Task: estimate the transition-state theory on r2SCAN+rVV10 (no better than guessing on published processes) result for the initial uptake of MoO2Cl2 after the inhibitor benzenethiol (100 Pa; a layer with a one-molecule gap in each cell wherever it stays) on bare Mo(110) versus amorphous Si3N4 with 4.3 NH2 and 4.3 NH per nm² (precursor at 10 Pa) (remark: this method missed its lab check on sticking probabilities; first steps on ideal surfaces, not a film's selectivity; one patch of a glass that a learned potential made; the slab has a lower form; this approach missed its lab check on selectivity; uptake on Mo(110) may be too high).
Answer: log10 of the uptake rate on Mo(110) over that on Si3N4 (550 °C) 5.7